DFT results

Compound; Symmetry; Case; Functional; Remark; Result
Mo3Ir; Pm-3n; -2% uniaxial strain along [111]; HSE12; -; "density of electronic states g(E) within roughly 0.2 eV on either side of the Fermi level 0.705 states/eV per atom; strain energy E_s 5.400 meV/atom; uniaxial stress σ (positive in tension) -5.545 GPa"
AlAu2Sr; R-3m, rhombohedral; -; r2SCAN+SOC; -; "density of electronic states g(E) within roughly 0.2 eV on either side of the Fermi level 0.385 states/eV per atom; Fermi-surface average of v_F 7.749 10⁵ m/s"
Nb2Mn3Si; R-3m; -; BLYP; -; "density of electronic states g(E) within roughly 0.2 eV on either side of the Fermi level 0.991 states/eV per atom; spin polarization around the Fermi energy 54.05 %; largest on-site spin moment 1.206 Bohr magnetons"
SrNiRuGe2; I-4m2; +3% biaxial strain in the (001) plane, other dimensions held; r2SCAN+rVV10; -; "density of electronic states g(E) within roughly 0.2 eV on either side of the Fermi level 0.454 states/eV per atom; strain energy E_s 24.96 meV/atom; average of the two in-plane principal stresses (tension taken as positive) 6.579 GPa"
AuBa2Cu; R3m, rhombohedral; -; LDA; -; "density of electronic states g(E) within roughly 0.2 eV on either side of the Fermi level 0.645 states/eV per atom; Fermi-surface average of v_F 3.729 10⁵ m/s"
CaGaSi; Pmmm, orthorhombic; -; optPBE-vdW; -; density of electronic states g(E) within roughly 0.2 eV on either side of the Fermi level 0.357 states/eV per atom
Ag4Al3; Immm; +1% biaxial strain in the (001) plane; BEEF-vdW; -; "density of electronic states g(E) within roughly 0.2 eV on either side of the Fermi level 0.286 states/eV per atom; strain energy E_s 1.405 meV/atom; average of the two in-plane principal stresses (tension taken as positive) 1.365 GPa"
Ca2LaInN; P4/mmm; -; HSE06; -; "density of electronic states g(E) within roughly 0.2 eV on either side of the Fermi level 0.574 states/eV per atom; Voigt–Reuss–Hill shear modulus 36.51 GPa; E_VRH 90.14 GPa; elastic constant C11 83.93 GPa; elastic constant C12 24.45 GPa; elastic constant C13 51.04 GPa"
LiPr2Se3H; Immm; -; GGA-PBEsol; doubtful; density of electronic states g(E) within roughly 0.2 eV on either side of the Fermi level 2.395 states/eV per atom
Ga3NiRu2Zr3; P-62m, hexagonal; -; r²SCAN; -; density of electronic states g(E) within roughly 0.2 eV on either side of the Fermi level 0.595 states/eV per atom
Ta2InC; R3m; -; GGA-PBEsol; -; "density of electronic states g(E) within roughly 0.2 eV on either side of the Fermi level 0.387 states/eV per atom; Fermi-surface average of v_F 4.996 10⁵ m/s"
Bi2La2PSbY2; P2/m, monoclinic; -; MS-PBEl; -; density of electronic states g(E) within roughly 0.2 eV on either side of the Fermi level 0.144 states/eV per atom
Al4P3As; R-3m; -; HSE06; -; "density of electronic states g(E) within roughly 0.2 eV on either side of the Fermi level 0.193 states/eV per atom; Voigt–Reuss–Hill shear modulus 64.58 GPa; E_VRH 161.3 GPa; elastic constant C11 196.1 GPa; elastic constant C12 69.68 GPa; elastic constant C13 61.59 GPa"
BaIrO6Si; P312, trigonal; -; r²SCAN; -; "density of electronic states g(E) within roughly 0.2 eV on either side of the Fermi level 0.197 states/eV per atom; spin polarization around the Fermi energy 64.07 %; largest on-site spin moment 1.266 Bohr magnetons"
Au2InSb; R-3m, rhombohedral; -; r2SCAN+rVV10; -; "density of electronic states g(E) within roughly 0.2 eV on either side of the Fermi level 0.424 states/eV per atom; Fermi-surface average of v_F 11.34 10⁵ m/s"
CuMgTiZn; F-43m, cubic; +3% biaxial strain in the (110) plane, other dimensions held; GGA-PBEsol; -; "density of electronic states g(E) within roughly 0.2 eV on either side of the Fermi level 0.558 states/eV per atom; Fermi-surface average of v_F 3.995 10⁵ m/s; strain energy E_s 19.49 meV/atom; average of the two in-plane principal stresses (tension taken as positive) 6.465 GPa"